Simulation summary

According to RPBE//r2SCAN+rVV10, the reaction O-SiCl3* + H2O2 → O-SiCl2(OOH)* + HCl (co-reactant's ligand exchange; following O-H* + SiCl4 → O-SiCl3* + HCl; the grafted Si is bonded to one O of the surface) on (101) face of α-cristobalite (SiO2) bearing 4.9 single silanols (≡Si–OH) per square nanometre (1.63 nm² surface cell) (remark: r2SCAN+rVV10 missed its lab check on barriers) has an activation barrier (from the adsorbed state) of 1.14 eV, a transition-state energy (relative to the separated reactants) of 1.03 eV and a reverse barrier (from the adsorbed products) of 1.03 eV.

At the HSE06-D3(BJ)//r2SCAN+rVV10 level, the reaction O-H* + Sn(NMe2)4 → O-Sn(NMe2)3* + HNMe2 (first ligand exchange) on Ge(100)-(2×1) with each dimer carrying OH on one atom and H on the other, OH always on the same side of the row (surface cell area 1.28 nm²) (remark: r2SCAN+rVV10 missed its lab check on barriers) shows an activation barrier (from the adsorbed state) of 0.08 eV, a transition-state energy (relative to the separated reactants) of -1.11 eV, a reverse barrier (from the adsorbed products) of 0.39 eV and an overall barrier (largest rise from any state to a later one, desorption included) of 0.31 eV.

At the r2SCAN+rVV10 level, the reaction P=O + HCl → P(Cl)-OH of one molecule with one P=O bond in B/P co-doped amorphous silica (3 B and 2 P per 14 Si, Si28B6P4O75 supercell) (attack on P at one representative 1.45 Å double bond whose O is attached to 1 P, with P–O distances of 1.45, 1.56, 1.56 and 1.58 Å around the attacked atom) (remark: barely checked against measurements; the glass is a bond-switching model; probably about 0.2 eV too low, to judge by coupled cluster on molecules) shows an activation barrier (from the molecule's lowest state beside the bond) of 1.24 eV.

According to HSE06-D3(BJ)//r2SCAN+rVV10, the reaction GeH3SiH3(g) → GeH2SiH3* + H* (dissociative adsorption) at neighbouring atoms of two dimers in one row (bare Si and bare Si) on (2×1) reconstruction of clean Si(001) (2.36 nm² surface cell) (remark: r2SCAN+rVV10 missed its lab check on barriers) has an activation barrier (from the adsorbed state) of 0.35 eV, a transition-state energy (relative to the separated reactants) of -0.56 eV, a reverse barrier of 1.87 eV and an overall barrier (largest rise from any state to a later one) of 0.35 eV.

At the PBE0-D3(BJ) on r2SCAN+rVV10 geometries level, the reaction Si-O + HCl → Si-Cl + H-O of one molecule with one Si-O bond in Al2SiO5 in non-crystalline form (single typical site: bond length 1.61 Å, Si under attack with 4 O neighbors, departing O with 2 Si neighbors and a bond angle of 144°) (remark: barely checked against measurements; a learned potential made the glass; other bonds change too; probably about 0.2 eV too low, to judge by coupled cluster on molecules; the search is unsure in glasses with a metal; includes the molecule's move from another atom, where it may react more easily) shows an activation barrier (from the molecule's lowest state beside the bond) of 2.76 eV.

According to RPBE//r2SCAN+rVV10, the etch step *HfF5 + *O + HF(g) + HF(g) → *HfF5-F + *O-H + HF(g) (HF splitting its H-F bond over HfF5 and O, with a second HF as the proton's relay) on surface-fluorinated monoclinic HfO2(-111) (F coverage: 18.3 atoms/nm²) (surface unit cell of 1.31 nm²) (remark: not checked against measurements; other bonds change too; the barrier may be largely the molecule's release from another site; the surface is metastable, as it has a lower form) has an activation barrier (from an intermediate) of 1.27 eV.

According to rev-vdW-DF2//r2SCAN+rVV10, the reaction In(CH3)2* → InCH3* + CH3* (decomposition of an adsorbed fragment; the group's CH3 moves to a surface Ga atom that is three or more bonds from its site, and its In atom bonds to a surface Ga atom that is bonded to its site) at two bonded surface atoms (Ga-CH3 and Sb-In(CH3)2) on otherwise clean GaSb(110) surface (surface cell area 1.58 nm²) (remark: r2SCAN+rVV10 missed its lab check on barriers; the surface rearranged as it relaxed) has an activation barrier of 0.95 eV and a reverse barrier of 0.89 eV.

At the rev-vdW-DF2//r2SCAN+rVV10 level, the ligand transfer F* + SiHCl(CH3)2 → H* + SiFCl(CH3)2, which hands H to a top Zn atom (originally bonded to 5 F) on ZnF2 (110) (surface unit cell of 1.65 nm²) (remark: r2SCAN+rVV10 missed its lab check on barriers; a lower path may exist; the barrier may be largely the molecule's release from another site) shows an activation barrier (from the adsorbed state) of 1.26 eV, a transition-state energy (relative to the separated reactants) of 0.31 eV and a reverse barrier (from the adsorbed products) of 1.44 eV.

At the r2SCAN+rVV10 level, the reaction H(g) + H* → H2(g) (abstraction by a radical) at a surface N adatom on AlN(0001) 2×2 (N adatoms, H-covered) (surface cell area 1.00 nm²) (remark: this method missed its lab check on barriers) shows an activation barrier (from the adsorbed state) of 0.48 eV, a transition-state energy (relative to the separated reactants) of 0.45 eV, a reverse barrier (from the adsorbed products) of 0.07 eV and an overall barrier (largest rise from any state to a later one, desorption included) of 0.48 eV.

At the HSE06-D3(BJ)//r2SCAN+rVV10 level, the etch step (*N)3Si(NH2) + HF(g) + NH3(g) → (*N)3SiF + NH3(g) + NH3(g) (HF replacing NH2, with NH3 as the proton's relay) on a-Si3N4 with 4.3 NH2/nm² and 4.3 NH/nm² (surface Si with pre-reaction bonds to N of 1.73, 1.73, 1.79 and 1.79 Å, of which the 1.73 Å one breaks, lateral cell area 1.16 nm²) (remark: r2SCAN+rVV10 missed its lab check on barriers; a proton is already shared or passed in the adsorbed state; its edge-sharing tetrahedra may be unusually reactive; one patch of a glass that a learned potential made; one site of one small amorphous model; the surface is metastable, as it has a lower form) shows an activation barrier (from the adsorbed state) of 1.22 eV and an overall barrier (largest rise from any state to a later one, desorption included) of 1.22 eV.

According to rev-vdW-DF2//r2SCAN+rVV10, the etch step *Ga + *OH + HF(g) + H2O(g) → *Ga-F + H2O(g) + H2O(g) (HF turning OH into H2O, with H2O as the proton's relay) on GaN(0001) with 75% of the surface Ga atoms terminated by OH and 25% by H2O (surface unit cell of 1.05 nm²) (remark: not checked against measurements; a barrierless path may exist; a lower path may exist; other bonds change too; the polar slab has an unscreened field; the surface is metastable, as it has a lower form) has an activation barrier (from an intermediate) of 0.56 eV.

According to rev-vdW-DF2//r2SCAN+rVV10, the etch step PF3(g) → F (on 1 Al) + PF2 (on 2 Al and 1 O) (PF3 breaking its P-F bond) on adsorbate-free (1-102) surface of alpha-phase Al2O3 (1.22 nm² supercell) (remark: not checked against measurements; the path starts from an adduct; the saddle covers only a later part of the step) has an activation barrier (from the start of the path) of 0.00 eV and a transition-state energy (relative to the separated reactants) of -1.80 eV.